Calculations on a single Rh adatom on Si(111), with one H on each top Si atom (including any reaction with the surface) with HSE06+D3(BJ)//r²SCAN+rVV10 (remark: the same calculation in r2SCAN+rVV10 missed its lab check; it reacts with the surface, and a lower structure may well be missing) yield a binding energy against the free atom (positive if bound) of 4.05 eV.
With RPBE//rev-vdW-DF2, we obtain for the surface reaction HCHO_ads → HCO_ads + H_ads on single-crystal Ru(0001) (remark: not checked against measurements) a reaction energy (each species adsorbed separately) of -0.37 eV.
Calculations on gaseous WF6(PMe3) (name: hexafluoro(trimethylphosphine)tungsten) with binary-encounter-Bethe (BEB) theory on Hartree-Fock orbitals with an ωB97M-V threshold (remark: not checked against measurements; Hartree-Fock's electronic state may differ from DFT's) yield an electron-impact ionization rate coefficient (Maxwellian electrons, kT = 2 eV) of 1.2e-16 m³/s, an electron-impact ionization rate coefficient (Maxwellian electrons, kT = 3 eV) of 1.3e-15 m³/s, an electron-impact ionization rate coefficient (Maxwellian electrons, kT = 5 eV) of 1.2e-14 m³/s and an electron-impact ionization rate coefficient (Maxwellian electrons, kT = 10 eV) of 8.8e-14 m³/s.
Calculations on a near-interface Si dangling-bond defect backed by one Si and two O in SiO<sub>2</sub> on Si(110) (1.4 Å into the amorphous SiO2 from interface 1, total charge 0, reaction: Si• + NH3 → Si-NH2 + H) with LC-ωPBE (remark: one path at one site in one model; the released atom ends up bonded, not free; an end point may not be fully relaxed; not checked against measurements) yield an energy of the initial state relative to the neutral dangling bond alone and NH3 in the gas of 0.45 eV.
Calculations on Si<sub>3</sub>Ge:Al (P-4m2, [Al] = 2.5×10²⁰ cm⁻³, 0.694% of Si sites) (ordered alloy, periodic array of neutral dopants, site beside 2 Si and 2 Ge, at the undoped r2SCAN lattice, site symmetry mm2, no spin-orbit coupling) with r²SCAN (remark: not checked against measurements; another form is close in energy, and other methods may prefer it) yield an energy of the conduction valley at 0.33 of the way from Γ to Z relative to the band edge (undoped host) of 0.189 eV and a change on doping in the energy of the conduction valley at 0.33 of the way from Γ to Z relative to the band edge of -0.002 eV.
With LDA on r²SCAN geometries, we obtain for the antiphase boundary with (110) as its boundary plane in ZnS (zinc sulfide) (No. 216) (after in-plane rigid-body translation from the ideal structure, 3% tensile strain normal to the plane, including work against the constant stress) (remark: not checked against measurements) a fault energy of 2348 mJ/m².
With binary-encounter-Bethe (BEB) theory on Hartree-Fock orbitals with an ωB97M-V threshold, we obtain for gaseous ZrCl2(OiPr) (name: dichloro(isopropoxo)zirconium) (remark: not checked against measurements; Hartree-Fock's electronic state may differ from DFT's) a total electron-impact ionization cross section at 8 eV of 0.108 Å², a total electron-impact ionization cross section at 10 eV of 0.403 Å², a total electron-impact ionization cross section at 12 eV of 0.656 Å², a total electron-impact ionization cross section at 15 eV of 2.41 Å², a total electron-impact ionization cross section at 20 eV of 6.77 Å² and a total electron-impact ionization cross section at 30 eV of 12.9 Å².
Calculations on the gas-phase reaction Al(nPr)3 → AlH(nPr)2 + propene with ωB97M-V//PBE0-D3(BJ) (remark: this method missed its lab check) yield an activation enthalpy at 298 K (one step) of 118.3 kJ/mol, a Gibbs energy of activation at 298 K and 1 bar (one step) of 118 kJ/mol, a Gibbs energy of activation at 500 K and 1 bar (one step) of 117 kJ/mol and a Gibbs energy of activation at 700 K and 1 bar (one step) of 116 kJ/mol.
Calculations on wurtzite-structure AlN containing 12.5 at.% boron and 12.5 at.% gadolinium relative to total cations (zero pressure, one Al<sub>36</sub>B<sub>6</sub>Gd<sub>6</sub>N<sub>48</sub> SQS) with r²SCAN yield a longitudinal sound speed along c at open circuit of 8.64 km/s.
With r²SCAN-D4/SMD//B3LYP-D4, we obtain for the aqueous cleavage of the Si-Si bond of Si(OH)3-SiH3 (a cluster model of silicon) by F⁻ (1 further explicit water, etchant at 1 mol/L, associative path) (remark: this method missed its lab check; with so few waters the separated reactants lie too high, so the etchant seems too reactive) a Gibbs energy barrier at 25 °C (largest rise from the reactants or any minimum reached first) of 23.3 kJ/mol and a log10 of the Eyring rate per bond in s⁻¹ (25 °C, 1 mol/L of etchant) of 8.7.
With LAK on r²SCAN geometries, we obtain for a Ga atom (bonded to 5 O at 1.86 to 2.24 Å) in amorphous InGaZnO4 (defect-free, quenched sample 6) (remark: such values missed their lab check; a learned potential made the glass) a quadrupole coupling C_Q of ⁷¹Ga of -22.2 MHz.
Calculations on a free pair of neutral barium and tantalum atoms (energy: CM frame, scattering: classical, potential: repulsive part, state: lowest found) with scalar-relativistic ωB97M-V (remark: not checked against measurements) yield a momentum-transfer cross section (at 100 eV) of 5.83 Å², a momentum-transfer cross section (at 300 eV) of 3.77 Å², a momentum-transfer cross section (at 1000 eV) of 2.15 Å² and a momentum-transfer cross section (at 3000 eV) of 1.21 Å².
With rev-vdW-DF2, we obtain for solid Mo(C5H15N2Si)(NtBu)2Br (C5H15N2Si has SMILES CN(C)[N-][Si](C)(C)C) (molecular crystal, space group P21/c, 4 formula units per primitive cell, hypothetical packing copied from the W analogue, an ordered model of a disordered crystal) (remark: this method missed its lab check on differences between like compounds; this functional's sublimation energies depend on the pseudopotentials) a static sublimation energy (no vibrations) of 116.3 kJ/mol, a sublimation enthalpy at 298 K (estimated as the static energy minus 2RT) of 111.4 kJ/mol, an energy to separate the crystal into unrelaxed molecules of 122.6 kJ/mol and an energy change of a free molecule on relaxing from its shape in the crystal of -6.3 kJ/mol.
With r²SCAN, we obtain for ZnO (P63mc) with Ga on 2.78% of the Zn sites (1.2×10²¹ cm⁻³) (periodic array of neutral dopants, at the undoped r2SCAN lattice, no spin-orbit coupling) (remark: the same calculation in HSE06 missed its lab check) an optical effective mass along c (undoped host with as many electrons in rigid bands) of 0.457 m_e and an optical effective mass perpendicular to c (undoped host with as many electrons in rigid bands) of 0.477 m_e.
With r²SCAN, we obtain for Cu incorporated on the Hf sublattice (Cu<sub>Hf</sub>) in m-HfO<sub>2</sub> (μ<sub>tot</sub>(q = -1) = 2 μB, μ<sub>tot</sub>(q = -2) = 1 μB, q = -1 in a metastable atomic configuration) a mass-weighted displacement ΔQ between the charge states (-1/-2) of 7.69 amu^½ Å and a largest displacement of an atom between the charge states (-1/-2) of 0.81 Å.
Calculations on an O atom (bonded to 3 Hf at 2.00 to 2.21 Å; 0.3 Å from the defect's centre; 4.3 Å into the amorphous HfO2 from the interface) at an O vacancy (charge +2; 4.4 Å into the amorphous HfO2 from the interface) in a stack of all-amorphous HfO<sub>2</sub>-on-In<sub>3</sub>GaZn<sub>2</sub>O<sub>8</sub> stack with PBEsol ΔSCF on HSE06 geometries (remark: atoms' shifts narrowly missed their lab check; one small model of the interface; includes a wider rearrangement of the stack; atoms move off their sites; the defect has rebonded away from its first site) yield a core-level O 1s binding-energy shift (relative to the same atom without the defect) of 0.40 eV, an initial-state part of the O 1s shift (relative to the same atom without the defect) of 0.46 eV and a final-state (screening) part of the O 1s shift (relative to the same atom without the defect) of -0.06 eV.
Calculations on a Zn atom (neighbours O at 1.94, 1.98 and 2.12 Å; H at 1.66 Å; nearest metal Zn at 2.89 Å; 1.66 Å from the defect) at an O vacancy holding one H (charge +1; as H on metal; the missing O was bonded to 1 Ga and 2 Zn; nearest metals Zn at 1.7 Å, Zn at 1.8 Å, Ga at 2.6 Å, Zn at 3.1 Å and Ga at 3.2 Å) in amorphous indium gallium zinc oxide with an atomic ratio of In:Ga:Zn = 1:1:2 with r²SCAN (remark: not checked against measurements; a learned potential made the glass; without the cell's charged background, about 0.2 eV higher per unit of positive charge; with the core hole its sign may differ) yield an initial-state Zn 1s binding-energy shift (relative to its element's mean in the defect-free film) of 0.48 eV and an initial-state Zn 1s binding-energy shift (relative to the same atom without the defect) of 0.71 eV.
With ωB97M-V//ωB97X-D3(BJ), we obtain for the gas-phase dissociative electron attachment e⁻ + ReO3(NH2) → ReO2(NH2) + O⁻ (remark: not checked against measurements) a thermochemical threshold energy at 0 K of 4.12 eV.
Calculations on rutile-structured TiO<sub>2</sub> with 4 indium substituted for titanium and 2 missing oxygen atoms per 8 formula units (lowest arrangement found, stress-free, space group Imma, the ideal rutile cell's axes a ≤ b) with PBEsol on r²SCAN+rVV10 geometries (remark: not checked against measurements; the rutile cell is probably only metastable) yield a mean Born effective charge of In along a of 3.60 e, a mean Born effective charge of In along b of 3.60 e, a mean Born effective charge of In along c of 3.46 e, a mean Born effective charge of Ti along a of 4.28 e, a mean Born effective charge of Ti along b of 4.28 e and a mean Born effective charge of Ti along c of 5.54 e.
With LAK on r²SCAN geometries, we obtain for an In atom (neighbours O at 2.09, 2.17, 2.18, 2.21, 2.34 and 2.54 Å; nearest metal Zn at 3.07 Å; 3.59 Å from the defect) at an O vacancy (charge +2; the missing O was bonded to 2 In and 2 Zn; nearest metals In at 2.4 Å, Zn at 2.7 Å, In at 2.8 Å, Zn at 3.2 Å and In at 3.6 Å) in amorphous indium gallium zinc oxide with an atomic ratio of In:Ga:Zn = 2:1:2 (remark: such values missed their lab check, which had only other elements; a learned potential made the glass; includes a lasting rearrangement of the glass) a quadrupole coupling C_Q of ¹¹⁵In of 280 MHz and a field-gradient asymmetry η of 0.71.
Calculations on the gas-phase dissociation of the loosely bound BCl<sub>3</sub>(NH<sub>3</sub>)⁻ complex into BCl<sub>3</sub>⁻ and NH<sub>3</sub> with ωB97M-V//ωB97X-D3(BJ) (remark: not checked against measurements; the ion is at best metastable; a dipole-bound anion wouldn't show in this basis) yield a dissociation energy at 0 K of 0.26 eV.
Calculations on the reaction MoHCp(CO)3(g) → Mo(s) + 5/2 C2H2(g) + 3 CO(g) + 1/2 H2(g) with ωB97M-V with measured sublimation enthalpies (remark: this method missed its lab check) yield a reaction enthalpy at 298 K of 5.77 eV.
Calculations on an interstitial O2 molecule in amorphous In-Ga-Zn oxide (In:Ga:Zn = 5:1:6) (at a site beside a void where it rests at charge 0 as a triplet O2 molecule, with O bonded to Zn at 2.41 Å, and O bonded to Zn at 2.44 Å, Zn at 2.47 Å) with HSE06 (relaxed in HSE06) (remark: a learned potential made the glass; not checked against measurements, and a related check on crystals missed; one site in one model) yield an effective correlation energy U of 0.54 eV.
Calculations on the C-C pair (C<sub>i</sub>–C<sub>Si</sub>) in 4H-SiC (4H polytype, charge -1, Cs symmetry, atom: one of the defect's two C, with 3 C as neighbours) with r²SCAN yield a single-atom (Einstein) wavenumber (stiffest axis, with all other atoms held) of 1046 cm-1, a single-atom (Einstein) wavenumber (middle axis, with all other atoms held) of 713 cm-1 and a single-atom (Einstein) wavenumber (softest axis, with all other atoms held) of 567 cm-1.
Calculations on the Σ5 (740)/(810)[001] asymmetric tilt grain boundary in fcc Cu with LAK + Landauer transport (remark: the same calculation in r2SCAN missed its lab check) yield a specific resistance of 0.200 fΩ m², a mean electron reflection probability (incident from the (740) grain) of 20.0 %, a mean electron reflection probability (incident from the (810) grain) of 17.1 % and a Landauer conductance per area of 0.9256 ×10¹⁵ S/m².
Calculations on gaseous CF2CFCF2 (name: pentafluoroallyl radical) with binary-encounter-Bethe (BEB) theory on Hartree-Fock orbitals with an ωB97M-V threshold (remark: not checked against measurements) yield a total electron-impact ionization cross section at 10 eV of 0.141 Å², a total electron-impact ionization cross section at 12 eV of 0.280 Å², a total electron-impact ionization cross section at 15 eV of 0.580 Å², a total electron-impact ionization cross section at 20 eV of 1.17 Å², a total electron-impact ionization cross section at 30 eV of 3.56 Å² and a total electron-impact ionization cross section at 50 eV of 6.72 Å².
Calculations on an O vacancy near the interface of HfO2 on GaN(0001) (2.5 Å into the amorphous HfO2 from interface 1, the Ga face, (0001), of GaN against HfO2, at a site bonded to 3 Hf, Fermi level at the VBM of GaN, against O2 molecules) with r²SCAN (remark: one site in one model; a lower structure may be missing; not checked against measurements) yield a formation energy (charge +2) of -0.64 eV.
With r²SCAN + Boltzmann transport, we obtain for C40 VSi<sub>2</sub>(10-10)-V surface, clean and flat (surface termination: first layer 0.64 Å above second layer ((Si)), primitive in-plane cell) (remark: this method missed its lab check on pure metals) a diffuseness 1 - p of electron scattering (share of drift momentum lost, 0 if specular) of 0.424, an added resistivity times thickness per surface of a thick film (averaged over current directions) of 12.13 μΩ cm nm, an added resistivity times thickness per surface of a thick film (current along [1-210]) of 14.64 μΩ cm nm, an added resistivity times thickness per surface of a thick film (current along [0001]) of 9.62 μΩ cm nm, a diffuseness 1 - p of electron scattering (share of drift momentum lost, 0 if specular) (before relaxation) of 0.420 and an added resistivity times thickness per surface of a thick film (if it were fully diffuse) of 28.61 μΩ cm nm.
Calculations on B2 ScRh (Pm-3m) (r2SCAN structure) with r²SCAN with spin–orbit coupling + Boltzmann transport with a constant mean free path (remark: the same calculation in r2SCAN missed its lab check) yield an ordinary weak-field Hall coefficient at 295 K (negative if electron-like) of 1.61 ×10⁻¹⁰ m³/C.
With r²SCAN ΔSCF, we obtain for a substitutional Hf impurity (Hf<sub>C</sub>) in cubic diamond (C) (charge 0, atom: C with 4 C at 1.53 to 1.59 Å and 1 Hf at 2.59 Å, 2.6 Å from the defect) (remark: such values missed their lab check) a core-level C 1s binding-energy shift (relative to the perfect crystal) of 0.52 eV, an initial-state part of the C 1s shift (relative to the perfect crystal) of 0.68 eV and a final-state (screening) part of the C 1s shift (relative to the perfect crystal) of -0.16 eV.
With PBE0-D3(BJ)//ωB97X-D3(BJ), we obtain for the gas-phase dissociative ionization e⁻ + BEt3 → BEt2⁺ + C2H5 + 2 e⁻ (remark: not checked against measurements) a thermochemical threshold energy at 0 K of 10.01 eV.
With r²SCAN, we obtain for an O atom (bonded to 2 Ga and 1 Zn; 3.59 Å from the defect) at interstitial H (charge -1; as a hydroxyl; nearest metals Zn at 2.4 Å, Zn at 2.5 Å, Ga at 2.5 Å, Zn at 2.8 Å and In at 3.1 Å) in amorphous In-Ga-Zn oxide (In:Ga:Zn = 1:3:2) (remark: such values missed their lab check; a learned potential made the glass; metals trap two of the electrons, and in HSE06 such forms are almost never as stable as charge +1; includes a lasting rearrangement of the glass) a quadrupole coupling C_Q of ¹⁷O of 4.74 MHz and a field-gradient asymmetry η of 0.75.